We ran r²SCAN+rVV10 on the etch step (*O)SiF3 + HF(g) + MeOH(g) → *OH + CH3OH(g) + SiF4(g) (HF breaking the last Si-O back bond, with MeOH as the proton's relay; once the site has reacted with 2 HF) on amorphous SiO2 surface with a coverage of 4.1 OH/nm² (Si site, reactant r(Si-F) = 1.56, 1.57, 1.57 Å and r(Si-O) = 1.60 Å, rupture of the 1.60 Å bond, A_cell = 1.45 nm²) (remark: this method missed its lab check on barriers; a better way to the gas may need less; a higher saddle may lie on the way; a lower path may exist; one patch of a glass that a learned potential made; one site of one small amorphous model; the saddle covers only a later part of the step; the surface is metastable, as it has a lower form) and found that its ΔE_overall (maximum of later-state minus earlier-state energy, incl. desorption) is 1.57 eV.
We ran HSE06 on r²SCAN geometries on Si on Ga's site at the P core of the 90° Shockley partial in GaP (F-43m) (Burgers vector 1/6⟨112⟩, line along ⟨110⟩, glide plane (111), core structure: glide set, with the double-period reconstruction, one defect per 15.4 Å of line) (remark: the same calculation in r2SCAN missed its lab check in Si; includes the potential of a charged line, which depends on the cell) and found that its defect–dislocation binding energy at E_F = E_V + 0.52 eV, positive for attraction is 0.06 eV and its defect–dislocation binding energy at E_F = E_V + 1.48 eV, positive for attraction is 1.10 eV.
When the aqueous ScCl2(H2O)-OSc(OH)2(H2O) + HF reaction (Sc–O cleavage, Sc2O3 cluster model) (1 M etchant, 3 more waters treated explicitly, bond from the metal to the incoming group forms first) is calculated with ωB97M-V/SMD//B3LYP-D4 (remark: this method missed its lab check; includes the metal's uptake of water; the metal may hold too few waters; forms with a further bridge, which can be much lower, were left out), the ΔG_RC relative to isolated reactants (T = 25 °C) is -102.0 kJ/mol, the first transition-state free energy referenced to the reactants at infinite separation (scandium–fluorine bond formation, 25 °C) is -79.9 kJ/mol, the relative Gibbs energy ΔG of the intermediate (bond uncleaved, incoming non-water group bound to the metal, 25 °C, separated reactants as zero) is -156.9 kJ/mol, the relative free energy of TS2 at 25 °C (Sc-O cleavage, separated reactants taken as zero) is -99.7 kJ/mol and the ΔG_PC relative to isolated reactants (T = 25 °C) is -116.5 kJ/mol.
When a free-standing 1.12 nm thick (100) film of TaC (Fm-3m) (5 atomic layers, 300 K, current along [011]) is calculated with RPBE on rescaled r²SCAN geometries (remark: not checked against measurements), the ballistic conductance normalised to width is 14.8 G₀/nm, the specific ballistic conductance G_b/A is 1.02 ×10¹⁵ S/m², the ballistic conductance per area normalized to the bulk value is 0.966 and the (σ/τ)/(σ/τ)_bulk at equal constant τ is 0.834.